1. SrTa₂O₆ (space group I4/mmm), element: Cu: HSE06 hybrid DFT average binding energy Eb of Cu inserted into the lattice voids -1.87 eV, volumetric swelling on copper uptake 17.4 %, calculated Eg (Cu-filled) 0.87 eV